With transition-state theory on optB88-vdW//r2SCAN+rVV10, we obtain for tetrakis(dimethylamido)titanium adsorbed on a full inhibitor layer of acetic acid (bound by AcOH → C2H3O2* + ½ H2; 7.6 per nm²) on bare Ru(0001) (1.57 nm² cell, gas at 10 Pa) (remark: not checked against measurements; with estimated vibrations) a log10 of the equilibrium fractional coverage by the intact molecule at 250 °C, ignoring reactions of -8.5.
With transition-state theory on r2SCAN+rVV10, we obtain for tetrakis(dimethylamido)molybdenum adsorbed on a full inhibitor layer of acetylacetone (enol) (bound by Hacac → C5H7O2* + ½ H2; 3.3 per nm²) on bare (110) face of molybdenum (in-plane cell area 1.54 nm², pressure of the gas 10 Pa) (remark: not checked against measurements; with estimated vibrations) a log10 of the equilibrium fractional coverage by the intact molecule at 250 °C, ignoring reactions of -8.6.
Calculations on MoO2Cl2 adsorbed on a full inhibitor layer of trimethoxy(phenyl)silane (bound by SiPh(OMe)3 → SiC8H11O2* + CH3O*; 1.1 per nm²), less one molecule per cell, on bare TiN(100) (1.78 nm² cell, gas at 10 Pa) with transition-state theory on rev-vdW-DF2//r2SCAN+rVV10 (remark: not checked against measurements; with estimated vibrations) yield a log10 of the equilibrium fractional coverage by the intact molecule at 400 °C, ignoring reactions of 0.0.
With transition-state theory on optB88-vdW//r2SCAN+rVV10, we obtain for tetrakis(dimethylamido)hafnium adsorbed on a full inhibitor layer of acetylacetone (enol) (bound by Hacac → C5H7O2* + H*; 2.6 per nm²) on clean C54-TiSi$_{2}$(001) surface (in-plane cell area 1.57 nm², pressure of the gas 10 Pa) (remark: not checked against measurements; the slab has a lower form; with estimated vibrations) a log10 of the equilibrium fractional coverage by the intact molecule at 250 °C, ignoring reactions of -7.7.
With transition-state theory on rev-vdW-DF2//r2SCAN+rVV10, we obtain for bis(ethylcyclopentadienyl)ruthenium adsorbed on a full inhibitor layer of bis(dimethylamino)dimethylsilane (bound by SiMe2(NMe2)2 → SiC4H12N* + C2H6N*; 1.3 per nm²) on bare (110) face of tungsten (in-plane cell area 1.48 nm², pressure of the gas 10 Pa) (remark: not checked against measurements; with estimated vibrations) a log10 of the equilibrium fractional coverage by the intact molecule at 250 °C, ignoring reactions of -9.1.
With transition-state theory on HSE06-D3(BJ)//r2SCAN+rVV10, we obtain for bis(cyclopentadienyl)ruthenium adsorbed on hydroxylated ZrO$_{2}$($\bar{1}$11) in the monoclinic phase, with 4.5 bridging OH/nm² (in-plane cell area 1.33 nm², pressure of the gas 10 Pa) (remark: not checked against measurements) a log10 of the equilibrium fractional coverage by the intact molecule at 250 °C, ignoring reactions of -3.3.
With transition-state theory on r2SCAN+rVV10, we obtain for RuO4 adsorbed on a full inhibitor layer of methanesulfonic acid (bound by MeSO3H + OH* → CH3SO3* + H2O; 3.4 per nm²) on a-SiO$_{2}$ with an OH site density of 4.1 sites/nm² (in-plane cell area 1.45 nm², pressure of the gas 10 Pa) (remark: not checked against measurements; one patch of a glass that a learned potential made; the slab has a lower form; with estimated vibrations) a log10 of the equilibrium fractional coverage by the intact molecule at 250 °C, ignoring reactions of -6.9.
With transition-state theory on rev-vdW-DF2//r2SCAN+rVV10, we obtain for tricarbonyl(trimethylenemethane)ruthenium adsorbed on a full inhibitor layer of aniline (bound by aniline + OH* → C6H6N* + H2O; 4.2 per nm²), less one molecule per cell, on OH-covered Cu$_{2}$O(100) (5.6 bridging OH per nm²), a model for native Cu oxide (in-plane cell area 1.43 nm², pressure of the gas 10 Pa) (remark: not checked against measurements; with estimated vibrations) a log10 of the equilibrium fractional coverage by the intact molecule at 250 °C, ignoring reactions of -9.8.
Calculations on HfCl4 adsorbed on a full inhibitor layer of bis(dimethylamino)dimethylsilane (bound by SiMe2(NMe2)2 → SiC6H17N2* + ½ H2; 1.2 per nm²), less one molecule per cell, on bare (111) face of platinum (in-plane cell area 1.67 nm², pressure of the gas 10 Pa) with transition-state theory on rev-vdW-DF2//r2SCAN+rVV10 (remark: not checked against measurements; a better pose may have been missed; with estimated vibrations) yield a log10 of the equilibrium fractional coverage by the intact molecule at 250 °C, ignoring reactions of 0.0.
Calculations on tetrakis(dimethylamido)hafnium adsorbed on a-HfO$_{2}$ with an OH site density of 6.7 sites/nm² (in-plane cell area 1.19 nm², pressure of the gas 10 Pa) with transition-state theory on rev-vdW-DF2//r2SCAN+rVV10 (remark: not checked against measurements; includes a rearrangement of the surface; one patch of a glass that a learned potential made) yield a log10 of the equilibrium fractional coverage by the intact molecule at 250 °C, ignoring reactions of -4.2.
Calculations on (dimethylamino)trimethylsilane adsorbed on amorphous Ta2O5 with 4.7 OH per nm² (1.27 nm² cell, gas at 10 Pa) with transition-state theory on ωB97M-V//r2SCAN+rVV10 (remark: not checked against measurements; one patch of a glass that a learned potential made; the slab has a lower form) yield a log10 of the equilibrium fractional coverage by the intact molecule at 250 °C, ignoring reactions of -2.7.
Calculations on tricarbonyl(trimethylenemethane)ruthenium adsorbed on a full inhibitor layer of butylphosphonic acid (bound by BuPO3H2 → PC4H10O3* + ½ H2; 5.4 per nm²), less one molecule per cell, on bare (111) face of copper (in-plane cell area 1.48 nm², pressure of the gas 10 Pa) with transition-state theory on rev-vdW-DF2//r2SCAN+rVV10 (remark: not checked against measurements; the reference layer relaxed to a lower form; with estimated vibrations) yield a log10 of the equilibrium fractional coverage by the intact molecule at 250 °C, ignoring reactions of -11.2.
Calculations on Ge2H6 adsorbed on bare Ge(100), with buckled dimers (p(2×2)) (1.28 nm² cell, gas at 10 Pa) with transition-state theory on optB88-vdW//r2SCAN+rVV10 (remark: not checked against measurements) yield a log10 of the equilibrium fractional coverage by the intact molecule at 250 °C, ignoring reactions of -6.8.
With transition-state theory on r2SCAN+rVV10, we obtain for butanethiol adsorbed on GaN(0001) with 0.75 ML OH + 0.25 ML H$_{2}$O on the surface Ga atoms (in-plane cell area 1.05 nm², pressure of the gas 10 Pa) (remark: not checked against measurements; the polar slab has an unscreened field; the slab has a lower form) a log10 of the equilibrium fractional coverage by the intact molecule at 250 °C, ignoring reactions of -7.7.
With transition-state theory on rev-vdW-DF2//r2SCAN+rVV10, we obtain for Mo(CO)6 adsorbed on a-InGaZnO$_{4}$ with an OH site density of 6.9 sites/nm² (in-plane cell area 1.16 nm², pressure of the gas 10 Pa) (remark: not checked against measurements; one patch of a glass that a learned potential made; the slab has a lower form) a log10 of the equilibrium fractional coverage by the intact molecule at 250 °C, ignoring reactions of -8.0.
With transition-state theory on r2SCAN+rVV10, we obtain for MoCl5 adsorbed on amorphous Si$_{3}$N$_{4}$ bearing 4.3 fluorine atoms and 4.3 NH groups per square nanometer (in-plane cell area 1.16 nm², pressure of the gas 10 Pa) (remark: not checked against measurements; one patch of a glass that a learned potential made; the slab has a lower form) a log10 of the equilibrium fractional coverage by the intact molecule at 250 °C, ignoring reactions of -5.1.
Calculations on H2O adsorbed on a full inhibitor layer of (dimethylamino)trimethylsilane (bound by SiMe3(NMe2) + H* → SiC3H9* + C2H7N; 2.7 per nm²) on amorphous MoO3 with 4.1 OH per nm² (a model of molybdenum's native oxide) (1.46 nm² cell, gas at 10 Pa) with transition-state theory on r2SCAN+rVV10 (remark: this method missed its lab check on layers' densities and losses; one patch of a glass that a learned potential made) yield a log10 of the equilibrium fractional coverage by the intact molecule at 250 °C, ignoring reactions of -7.8.
Calculations on Mo(CO)6 adsorbed on a full inhibitor layer of pyridine (bound by pyridine → pyridine*; 0.9 per nm²) on a-Al$_{2}$O$_{3}$ with an OH site density of 7.2 sites/nm² (in-plane cell area 1.11 nm², pressure of the gas 10 Pa) with transition-state theory on rev-vdW-DF2//r2SCAN+rVV10 (remark: not checked against measurements; one patch of a glass that a learned potential made; the slab has a lower form; with estimated vibrations) yield a log10 of the equilibrium fractional coverage by the intact molecule at 250 °C, ignoring reactions of -6.6.
Calculations on tricarbonyl(trimethylenemethane)ruthenium adsorbed on a full inhibitor layer of butylphosphonic acid (bound by BuPO3H2 + OH* → PC4H10O3* + H2O; 3.4 per nm²), less one molecule per cell, on a-TiO$_{2}$ with an OH site density of 4.1 sites/nm² (in-plane cell area 1.46 nm², pressure of the gas 10 Pa) with transition-state theory on HSE06-D3(BJ)//r2SCAN+rVV10 (remark: not checked against measurements; a better pose may have been missed; one patch of a glass that a learned potential made; the reference layer relaxed to a lower form; with estimated vibrations) yield a log10 of the equilibrium fractional coverage by the intact molecule at 250 °C, ignoring reactions of -9.1.
Calculations on BCl3 adsorbed on hydrogen-terminated silicon (110) surface with one H atom on each topmost Si (in-plane cell area 1.25 nm², pressure of the gas 10 Pa) with transition-state theory on rev-vdW-DF2//r2SCAN+rVV10 (remark: not checked against measurements) yield a log10 of the equilibrium fractional coverage by the intact molecule at 250 °C, ignoring reactions of -9.3.
With transition-state theory on HSE06-D3(BJ)//r2SCAN+rVV10, we obtain for tris(acetylacetonato)ruthenium adsorbed on AlN(0001), with NH2 on three in four of the top Al atoms and NH3 on the rest (1.00 nm² cell, gas at 10 Pa) (remark: not checked against measurements; crowded by its periodic images; the polar slab has an unscreened field) a log10 of the equilibrium fractional coverage by the intact molecule at 250 °C, ignoring reactions of -8.3.